DFT results

compound, symmetry, functional, calculated bandgap energy [eV]
LaAlSeS, Pm, HSE06 hybrid DFT, 1.24
monoclinic scandium tantalate, "C2/c, #15", HSE06 hybrid DFT, 5.48